DFT results

Calculations on the substitutional Mn-Cl pair (both on Cu sites) in Cu in Fm-3m (separated by 4.44 Å, their lattice sites by 4.37 Å, 2 host atoms adjacent to both, 108-site supercell) with r²SCAN yield a magnetic moment of Mn of 3.91 μB and a magnetic moment of Cl of 0.00 μB.